Computed values

Mg6PdIn [P4/mmm]; r²SCAN; absorption cross section per unit volume of a small sphere in water from 400 to 700 nm 11 μm²/μm³; absorption cross section per unit volume of a small sphere in water from 700 to 1350 nm 2.4 μm²/μm³
Ba2Pd2Ag [C2/c]; r²SCAN; absorption cross section per unit volume of a small sphere in water from 400 to 700 nm 20 μm²/μm³; absorption cross section per unit volume of a small sphere in water from 700 to 1350 nm 7.4 μm²/μm³
Sc<sub>4</sub>RuRh<sub>3</sub> [I4/mmm, No. 139]; r²SCAN; absorption cross section per unit volume of a small sphere in water from 400 to 700 nm 21 μm²/μm³; absorption cross section per unit volume of a small sphere in water from 700 to 1350 nm 5.2 μm²/μm³
ScCuGe [P6<sub>3</sub>mc, No. 186]; r²SCAN; absorption cross section per unit volume of a small sphere in water from 400 to 700 nm 12 μm²/μm³; absorption cross section per unit volume of a small sphere in water from 700 to 1350 nm 2.5 μm²/μm³
Zr<sub>4</sub>PdAg [P4/mmm, No. 123]; r²SCAN; absorption cross section per unit volume of a small sphere in water from 400 to 700 nm 13 μm²/μm³; absorption cross section per unit volume of a small sphere in water from 700 to 1350 nm 4.1 μm²/μm³
HfZnIn<sub>2</sub> [P4/mmm, No. 123]; r²SCAN; absorption cross section per unit volume of a small sphere in water from 400 to 700 nm 10 μm²/μm³; absorption cross section per unit volume of a small sphere in water from 700 to 1350 nm 5.5 μm²/μm³
La<sub>2</sub>Pd<sub>3</sub>InSi<sub>4</sub> [P-4m2, No. 115]; r²SCAN; absorption cross section per unit volume of a small sphere in water from 400 to 700 nm 15 μm²/μm³; absorption cross section per unit volume of a small sphere in water from 700 to 1350 nm 7.2 μm²/μm³
AgAu [I4<sub>1</sub>/amd, No. 141]; r²SCAN; absorption cross section per unit volume of a small sphere in water from 400 to 700 nm 40 μm²/μm³; absorption cross section per unit volume of a small sphere in water from 700 to 1350 nm 0.97 μm²/μm³
WNi4Pt4 [I4/mmm]; r²SCAN; absorption cross section per unit volume of a small sphere in water from 400 to 700 nm 9.0 μm²/μm³; absorption cross section per unit volume of a small sphere in water from 700 to 1350 nm 2.7 μm²/μm³
Ca<sub>2</sub>Cu<sub>15</sub>Zn<sub>2</sub> [R-3m, No. 166]; r²SCAN; absorption cross section per unit volume of a small sphere in water from 400 to 700 nm 22 μm²/μm³; absorption cross section per unit volume of a small sphere in water from 700 to 1350 nm 2.0 μm²/μm³
LaYMg [Cmcm, No. 63]; r²SCAN; absorption cross section per unit volume of a small sphere in water from 400 to 700 nm 18 μm²/μm³; absorption cross section per unit volume of a small sphere in water from 700 to 1350 nm 5.2 μm²/μm³
Co<sub>2</sub>GaAl [P4/mmm, No. 123]; r²SCAN; absorption cross section per unit volume of a small sphere in water from 400 to 700 nm 18 μm²/μm³; absorption cross section per unit volume of a small sphere in water from 700 to 1350 nm 5.7 μm²/μm³
Zr<sub>3</sub>O [P6<sub>3</sub>22, No. 182]; r²SCAN; absorption cross section per unit volume of a small sphere in water from 400 to 700 nm 14 μm²/μm³; absorption cross section per unit volume of a small sphere in water from 700 to 1350 nm 4.9 μm²/μm³
elemental rubidium (Rb) [Fddd, No. 70]; r²SCAN; absorption cross section per unit volume of a small sphere in water from 400 to 700 nm 28 μm²/μm³; absorption cross section per unit volume of a small sphere in water from 700 to 1350 nm 74 μm²/μm³
ruthenium monosulfide (RuS) [P4/nmm, No. 129]; r²SCAN+rVV10; absorption cross section per unit volume of a small sphere in water from 400 to 700 nm 9.6 μm²/μm³; absorption cross section per unit volume of a small sphere in water from 700 to 1350 nm 3.7 μm²/μm³
V<sub>2</sub>Ru<sub>3</sub>Ir [P2/m, No. 10]; r²SCAN; absorption cross section per unit volume of a small sphere in water from 400 to 700 nm 6.3 μm²/μm³; absorption cross section per unit volume of a small sphere in water from 700 to 1350 nm 2.5 μm²/μm³
La<sub>3</sub>Ir<sub>2</sub>Ge<sub>3</sub> [Cmcm, No. 63]; r²SCAN; absorption cross section per unit volume of a small sphere in water from 400 to 700 nm 15 μm²/μm³; absorption cross section per unit volume of a small sphere in water from 700 to 1350 nm 6.7 μm²/μm³
Ca<sub>2</sub>MgIn<sub>3</sub> [Fmmm, No. 69]; r²SCAN; absorption cross section per unit volume of a small sphere in water from 400 to 700 nm 20 μm²/μm³; absorption cross section per unit volume of a small sphere in water from 700 to 1350 nm 4.2 μm²/μm³
CuTe [P-3m1]; r²SCAN+rVV10; absorption cross section per unit volume of a small sphere in water from 400 to 700 nm 35 μm²/μm³; absorption cross section per unit volume of a small sphere in water from 700 to 1350 nm 9.2 μm²/μm³
RaHfAs<sub>2</sub> [R-3m, No. 166]; r²SCAN+rVV10; absorption cross section per unit volume of a small sphere in water from 400 to 700 nm 15 μm²/μm³; absorption cross section per unit volume of a small sphere in water from 700 to 1350 nm 5.1 μm²/μm³
La<sub>2</sub>Cu<sub>2</sub>Al [Immm, No. 71]; r²SCAN; absorption cross section per unit volume of a small sphere in water from 400 to 700 nm 22 μm²/μm³; absorption cross section per unit volume of a small sphere in water from 700 to 1350 nm 4.5 μm²/μm³
ScMgPd<sub>4</sub>In<sub>2</sub> [R-3m, No. 166]; r²SCAN; absorption cross section per unit volume of a small sphere in water from 400 to 700 nm 24 μm²/μm³; absorption cross section per unit volume of a small sphere in water from 700 to 1350 nm 6.5 μm²/μm³
Sc<sub>2</sub>Ir<sub>4</sub>GaSi<sub>3</sub> [P-4m2, No. 115]; r²SCAN; absorption cross section per unit volume of a small sphere in water from 400 to 700 nm 14 μm²/μm³; absorption cross section per unit volume of a small sphere in water from 700 to 1350 nm 5.9 μm²/μm³
TaNb2Mo [P4/mmm]; r²SCAN; absorption cross section per unit volume of a small sphere in water from 400 to 700 nm 12 μm²/μm³; absorption cross section per unit volume of a small sphere in water from 700 to 1350 nm 4.6 μm²/μm³